Computed values

According to r²SCAN, LaAuZn2Al in Imm2 has a CIE L* of 79, a redness (a*) of -2, a CIE 1976 b* coordinate of 3 and a chroma C* of 4.

At the r²SCAN level, Ta6VAl in Pm-3 shows a bulk modulus B_0 of 186 GPa.